Calculated properties

Compound & Space group & Functional & λ with SOC \\
\hline
Pd3Bi5Te & P3m1 & linear response in PBEsol, with spin-orbit coupling & 0.45 \\
rhombohedral Th2CN & R-3m, No. 166 & linear response in PBEsol, with spin-orbit coupling & 0.97 \\
Hf4TaMo7 & R-3m & linear response in PBEsol, with spin-orbit coupling & 0.27 \\
tetragonal PbLa2Se & P4/mmm, No. 123 & linear response in PBEsol, with spin-orbit coupling & 0.13 \\